{"compound": "Br-covered Si(100) at 5.1 Br atoms/nm², starting from the clean p(2×2) buckled-dimer surface", "system": "reaction Br(g) → Br(surface), 1.18 nm² supercell", "method": "RPBE//r2SCAN+rVV10", "remark": "r2SCAN+rVV10 missed its lab check on metals", "coverage-averaged reaction energy, 0 → this coverage [eV]": -3.07}
{"compound": "hydroxylated m-HfO2(-111) (2.3 nm⁻² terminal OH, 2.3 nm⁻² bridging OH) with 3.1 nm⁻² adsorbed HCl", "system": "reaction HCl(g) → HCl(surface, split or whole), 1.31 nm² supercell", "method": "RPA@PBEsol//r2SCAN+rVV10", "remark": "not checked against measurements; a rebuilt layer, which a real surface needn't reach", "coverage-averaged reaction energy, 0 → this coverage [eV]": -1.59}
{"compound": "initially bare Al(110), after adsorbing 13.3 I per nm²", "system": "reaction I(g) → I(surface), 0.90 nm² cell", "method": "r2SCAN+rVV10", "remark": "this method missed its lab check; a rebuilt layer, which a real surface needn't reach", "coverage-averaged reaction energy, 0 → this coverage [eV]": -2.25}